Simulation summary

According to BEEF-vdW, Ca1 K1 Nb2 O6 (space group Cmmm) has a density of states within about 0.2 eV of the Fermi energy of 0.189 states/eV per atom.
At the HSE level, Ir2 O6 Sr1 (space group P-31m) (+1.5% uniaxial strain along [0001]) shows a density of states within about 0.2 eV of the Fermi energy of 0.105 states/eV per atom, a near-E_F spin polarization of -100 % and a maximum atom-resolved spin moment of 1.102 Bohr magnetons.
At the AM05 level, Cd3 Mg1 O4 (space group Pmmm) (+3% biaxial strain in the (001) plane, other dimensions held) shows a density of states within about 0.2 eV of the Fermi energy of 0.104 states/eV per atom, an E(ε) − E(0) of 21.98 meV per atom and a mean in-plane stress σ_∥ (positive = tensile) of 9.019 GPa.
At the DFT-LDA level, C1 Ge1 Si8 (space group R3m) shows a density of states within about 0.2 eV of the Fermi energy of 0.068 states/eV per atom.
At the MS1 level, Cu3 Mn1 Zn4 (space group P4/mmm) shows a density of states within about 0.2 eV of the Fermi energy of 0.319 states/eV per atom, a near-E_F spin polarization of -22.63 % and a maximum atom-resolved spin moment of 2.951 Bohr magnetons.
According to HISS, Au1 Pd3 Y2 (space group P4mm) (+0.5% uniaxial strain along [100]) (remark: doubtful) has a density of states within about 0.2 eV of the Fermi energy of 0.298 states/eV per atom.
At the SOGGA level, As1 Fe3 (space group Pm-3m) shows a density of states within about 0.2 eV of the Fermi energy of 1.512 states/eV per atom, an average electron speed at the Fermi level of 1.985 10⁵ m/s, a near-E_F spin polarization of -33.21 %, an arithmetic mean of the Voigt and Reuss shear moduli of 16.04 GPa, an E_Hill of 44.88 GPa and a second-order elastic constant C11 of 77.99 GPa.
According to GGA-PBEsol, Ag1 Mg4 Pd2 Rh1 (space group R-3m) has a density of states within about 0.2 eV of the Fermi energy of 0.420 states/eV per atom.
At the rev-vdW-DF2 level, P1 Sb1 Se1 (space group P4/nmm) (remark: doubtful) shows a density of states within about 0.2 eV of the Fermi energy of 0.459 states/eV per atom.
According to TM, Nb1 Rh2 Ru2 W1 (space group Imm2) has a density of states within about 0.2 eV of the Fermi energy of 1.294 states/eV per atom.
According to LAK, Nb3B2 (space group P4/mbm) (+3% uniaxial strain along [110]) has a density of states within about 0.2 eV of the Fermi energy of 0.251 states/eV per atom.
According to AM05, dihafnium selenide (space group P63/mmc) has a density of states within about 0.2 eV of the Fermi energy of 0.402 states/eV per atom.
According to GGA-PBEsol, TiFe4In (space group F-43m) (+0.8% biaxial strain in the (111) plane) (remark: doubtful) has a density of states within about 0.2 eV of the Fermi energy of 0.692 states/eV per atom, a near-E_F spin polarization of 6.70 %, a maximum atom-resolved spin moment of 1.740 Bohr magnetons, an E_MCA (positive: easy axis, negative: easy plane) of 0.001 meV per atom, a magneto-crystalline anisotropy energy (MAE) per volume (positive values favour an easy axis) of 0.008 MJ/m³ and a μ_orb of the most magnetic element of 0.044 Bohr magnetons.
According to GGA-PBEsol, CsCl-type NiMn (+2% uniaxial strain along [001], other dimensions held) has a density of states within about 0.2 eV of the Fermi energy of 0.761 states/eV per atom, an average electron speed at the Fermi level of 3.317 10⁵ m/s, a near-E_F spin polarization of -64.44 %, a maximum atom-resolved spin moment of 3.453 Bohr magnetons, an E(ε) − E(0) of 2.212 meV per atom and a σ (uniaxial, tension positive) of 3.349 GPa.
At the optB86b-vdW level, Ag1 Ru7 (space group Fm-3m) (on the lattice of AgAl7) shows a density of states within about 0.2 eV of the Fermi energy of 1.668 states/eV per atom.
According to r²SCAN, SrIr2Si2 (space group I4/mmm) (+3% uniaxial strain along [100], other dimensions held) has a density of states within about 0.2 eV of the Fermi energy of 0.242 states/eV per atom, an E(ε) − E(0) of 13.89 meV per atom and a σ (uniaxial, tension positive) of 8.190 GPa.
According to SG4, Zr2MoSi2 (space group P4/mbm) has a density of states within about 0.2 eV of the Fermi energy of 0.356 states/eV per atom.
According to OFR2, As1 Ga4 Te3 (space group Cmmm) has a density of states within about 0.2 eV of the Fermi energy of 0.302 states/eV per atom.
At the optB88-vdW level, Al5 Ni1 Ti4 (space group P4/mmm) shows a density of states within about 0.2 eV of the Fermi energy of 0.723 states/eV per atom.
According to MN12-SX, Au1 Cu5 Pt4 (space group P4/mmm) has a density of states within about 0.2 eV of the Fermi energy of 0.324 states/eV per atom.
At the GGA-PBEsol level, NiCoPd3Al (space group P-6m2) (on the lattice of NiAuPd3Al) shows a density of states within about 0.2 eV of the Fermi energy of 1.177 states/eV per atom, a near-E_F spin polarization of -67.82 % and a maximum atom-resolved spin moment of 2.036 Bohr magnetons.
At the r2SCAN+D3(BJ)-ATM+SOC level, Zr2ZnAl (space group Pmmm) shows a density of states within about 0.2 eV of the Fermi energy of 0.658 states/eV per atom and an average electron speed at the Fermi level of 3.521 10⁵ m/s.
According to DFT-LDA, Y2Ni2Si (space group Immm) has a density of states within about 0.2 eV of the Fermi energy of 0.747 states/eV per atom.
At the vdW-DF3-opt1 level, Bi1 In1 S2 (space group C2/m) shows a density of states within about 0.2 eV of the Fermi energy of 0.151 states/eV per atom.
According to r²SCAN, LaNiSn2 (space group Cmcm) (+0.8% biaxial strain in the (001) plane) has a density of states within about 0.2 eV of the Fermi energy of 0.446 states/eV per atom, an E(ε) − E(0) of 1.253 meV per atom and a mean in-plane stress σ_∥ (positive = tensile) of 1.107 GPa.
At the OFR2 level, Ag1 Sc2 Zn1 (space group Pmma) (+1.5% biaxial strain in the (001) plane) shows a density of states within about 0.2 eV of the Fermi energy of 0.796 states/eV per atom.
According to optB88-vdW, Ag5 Al1 Pd3 (space group Imm2) (+2.4% biaxial strain in the (010) plane) has a density of states within about 0.2 eV of the Fermi energy of 0.295 states/eV per atom.
At the optB88-vdW level, C5 Mo3 V1 W1 (space group Amm2) (+2% uniaxial strain along [001]) shows a density of states within about 0.2 eV of the Fermi energy of 0.390 states/eV per atom.
At the GGA-PBEsol level, Ag3 Ru4 W1 (space group I4/mmm) shows a density of states within about 0.2 eV of the Fermi energy of 1.272 states/eV per atom, an arithmetic mean of the Voigt and Reuss shear moduli of 88.44 GPa, an E_Hill of 234.5 GPa, a second-order elastic constant C11 of 325.6 GPa, a second-order elastic constant C12 of 168.6 GPa and a second-order elastic constant C13 of 189.9 GPa.
At the HSE level, Pt1 Te5 (space group Cmmm) shows a density of states within about 0.2 eV of the Fermi energy of 0.238 states/eV per atom.
According to r²SCAN, Mo2 Re2 Ta1 Ti1 (space group Imm2) (at 5 GPa) has a density of states within about 0.2 eV of the Fermi energy of 1.017 states/eV per atom.
According to PBEsol+SOC, Fe1 Mn1 Pd1 Rh1 (space group I-4m2) (at 9 GPa) has a density of states within about 0.2 eV of the Fermi energy of 0.807 states/eV per atom, a maximum atom-resolved spin moment of 3.095 Bohr magnetons and a largest single-atom μ_orb (magnitude) of 0.077 Bohr magnetons.